Simulation summary

## In<sub>2</sub>S<sub>2</sub>Se, Sb<sub>Se</sub> defect in a sheet, 11.1% Sb doping
r²SCAN results
WF: 6.16 eV

## WRuNiSi<sub>3</sub> (R3m), (11-20) slab, 7.8 Å thick film
HSE06 results
remark: doubtful: this k-mesh is coarse for a metal
WF: 4.70 eV

## SrIrRh2Ga4 (R-3m), (10-10) surface, 6.1 Å film
HISS results
WF: 3.89 eV

## LaYRhCu (F-43m), (110) slab, 7.4 Å thick film
HSE06 results
WF: 3.01 eV

## Ir<sub>4</sub>Rh<sub>4</sub>Ni (I4/mmm), (100) slab, 8.0 Å thick film
r2SCAN+rVV10 results
WF: 4.73 eV

## MgPd5Ag4 (P4/mmm), (110) surface, 8.9 Å film
HISS results
WF: 4.52 eV

## Sc<sub>6</sub>CN<sub>2</sub> (C2/m), (100) slab, 20.6 Å thick film
LDA results
WF: 2.98 eV

## ordered Si<sub>1.5</sub>Ge<sub>0.5</sub>C (Pmn2<sub>1</sub>), (100) slab, 4.7 Å thick film
r²SCAN results
WF: 4.89 eV

## Fe<sub>2</sub>PtNi (I4/mmm), (100) slab, 3.6 Å thick film
PBEsol results
WF: 4.88 eV

## SrNiCuSi (R3m), (11-20) surface, 6.1 Å film
r²SCAN results
WF: 3.37 eV

## Pd<sub>5</sub>Au (C2/m), (100) slab, 4.5 Å thick film
PBEsol results
WF: 5.46 eV

## NbSi<sub>2</sub>C<sub>3</sub> (Imm2), (100) slab, 9.4 Å thick film
HSEsol results
WF: 4.18 eV

## VMoO5 (Cm), (010) surface, 9.3 Å film
r²SCAN results
WF: 5.04 eV

## ordered Ba<sub>0.5</sub>Ca<sub>0.5</sub>AgZn (P-3m1), (11-20) slab, 7.0 Å thick film
GAM results
WF: 3.03 eV

## Ta5Au (Cmmm), (100) surface, 3.4 Å film
HSE06 results
WF: 3.76 eV

## Pd2Ni6N, (111) film, about 8 Å thick (on the ordered crystal's own axes)
PBEsol results
WF: 5.28 eV